Task: estimate the DFT (r2SCAN) result for YHfFe10 (Pmmm, orthorhombic).
Answer: net magnetic moment 2.0 μB/atom